According to DFT-PBEsol, Ge2Sb2Se5 [Cm] has a formation energy of -0.22 eV per atom.